Computed values

crystal; space group; case; functional; E_vac − E_CBM [eV]
CoSbS; Pbca; (001) surface, ending in Sb over Co, from the bulk band edges; r²SCAN; 4.6
PdSi3P4 (110); I-42m; outermost layer Si2P2, subsurface PdSiP2, from the bulk band edges; HSE06; 4.3
Zn4P6S18 (111); C2/m; outermost layer half a plane of S, subsurface S (out of ZnS), Zn (out of ZnS), PS, half a plane of S and S, from the bulk band edges; HSE06; 3.7
BaAgSeF; P4/nmm; (100) surface, ending in BaAgSeF over BaAgSeF, from the bulk band edges; r²SCAN; 2.4
Ba2GeAs2 (11-1); P2_1/c; outermost layer As, subsurface Ba, from the bulk band edges; r2SCAN+rVV10; 2.4
MoSbOF9 (10-2); P2_1/c; outermost layer F, subsurface F, from the bulk band edges; HSE06; 5.8
Mg3ZnO4; P-43m; (110) surface, ending in MgZnO2 over Mg2O2, from the bulk band edges; HSE06; 2.7
Te2SO7 (110); Pmn2_1; outermost layer O, subsurface 2 O, from the bulk band edges; r2SCAN+rVV10; 4.4
SrSi7N10; Pc; (100) surface, ending in half a plane of Sr over N, from the bulk band edges; r²SCAN; 1.1
Sc2TeS2 (001); Immm; outermost layer half a plane of Te, subsurface Sc, from the bulk band edges; HSE06; 5.0
brownmillerite Sr2In2O5; Ima2; (010) surface, ending in half a plane of O over O, from the bulk band edges; HSE06; 3.9
C20H12FeN8Pd; P-1; (001) surface, ending in 2 H over N, from the bulk band edges; HSE06; 2.9
Cu5Bi2B4O14 (111); P-1; outermost layer O, subsurface Bi, from the bulk band edges; HSE06; 2.8
MgCu2SiTeSe3 (001); Cm; outermost layer half a plane of Cu, subsurface 2 Se, from the bulk band edges; r²SCAN; 3.7
Ca2SbF (010); Cmce; outermost layer F, subsurface Ca, from the bulk band edges; r2SCAN+rVV10; 1.8
Al4InAgSe8 (100); C2; outermost layer Se, subsurface AlSe and AgInAl2Se4, from the bulk band edges; r2SCAN+rVV10; 4.9